Calculated properties

[r2SCAN+D4] Cd5STe4 (Cm) (remark: doubtful: it includes the strain energy of another functional's geometry): formation enthalpy = -0.59 eV atom⁻¹
[MACE-MPA-0 (machine-learned potential)] Sr₅Mg₄Zn (P4/mmm, no. 123) (remark: without LO-TO splitting): highest Γ-point phonon frequency = 160 1/cm
[DFT-HSE06] LaPtSbO₆(112̄0) surface (P312, no. 149), 5.3 Å slab: theoretical band gap = 2.54 eV
[DFT-r2SCAN] LaRh₂PtB (P2/m, no. 10): DOS near E_F (about ±0.4 eV) = 0.231 states/eV per atom